Calculated properties

diamond-cubic Ge in Fd-3m, Co on Ge's site, net spin 2 μB at charge -1 and 3 μB at charge -2; HISS (remark: this level is far from its measurements; such values missed their lab check); PL band width W(0 K) for electron capture by the -1 state: 0.08 eV; full width at half maximum of the emission band at 0 K for hole capture at charge -2: 0.05 eV
metal-insulator-metal stack (amorphous SiO2, TiN(001) electrodes, O excess of 1.7 atoms/nm²), N atom (bonded to 6 Ti at 2.09 to 2.13 Å; 4.2 Å into the electrode from the electrode's outer plane) in a stack; PBEsol ΔSCF on r²SCAN geometries (remark: atoms' shifts narrowly missed their lab check; one small model of the interface); N 1s binding energy relative to the Fermi level, calibrated to one measured line: 397.43 eV; shift in N 1s binding energy from its average over the electrode's interior nitrogen atoms: 0.00 eV; initial-state contribution to the N 1s core-level shift relative to the mean line inside the electrode: 0.00 eV; final-state contribution to the N 1s core-level shift relative to the mean line inside the electrode: 0.00 eV